Calculated properties

When FeIn2O8Te in Cmmm is calculated with HSE06 hybrid DFT, the largest unsigned sphere-projected magnetic moment among iron sites is 3.33 Bohr magnetons.
When ordered W0.5Mo0.5O2 in Cmmm is calculated with HSE06 hybrid DFT, the largest unsigned sphere-projected magnetic moment among molybdenum sites is 1.72 Bohr magnetons and the largest unsigned sphere-projected magnetic moment among tungsten sites is 0.53 Bohr magnetons.
When cordylite-(Ce) BaC4Ce2FNaO12 is calculated with HSE06 hybrid DFT, the largest unsigned sphere-projected magnetic moment among cerium sites is 0.94 Bohr magnetons.
When ushkovite (MgFe2(PO4)2(OH)2·8H2O) is calculated with HSE06 hybrid DFT, the largest unsigned sphere-projected magnetic moment among iron sites is 4.09 Bohr magnetons.
When Bi5O12V2 in C2 is calculated with HSE06 hybrid DFT, the largest unsigned sphere-projected magnetic moment among vanadium sites is 0.78 Bohr magnetons.
When CsCo2ScCl8 in C2/m is calculated with HSE06 hybrid DFT, the largest unsigned sphere-projected magnetic moment among cobalt sites is 2.58 Bohr magnetons.
When Cl8Cu2KMn in P-1 is calculated with HSE06 hybrid DFT, the largest unsigned sphere-projected magnetic moment among manganese sites is 3.73 Bohr magnetons, the largest unsigned sphere-projected magnetic moment among copper sites is 0.68 Bohr magnetons and the largest unsigned sphere-projected magnetic moment among chlorine sites is 0.14 Bohr magnetons.
We ran HSE06 hybrid DFT on CoO24P6Sb3 in P1 and found that its largest unsigned sphere-projected magnetic moment among cobalt sites is 3.19 Bohr magnetons and its largest unsigned sphere-projected magnetic moment among oxygen sites is 0.10 Bohr magnetons.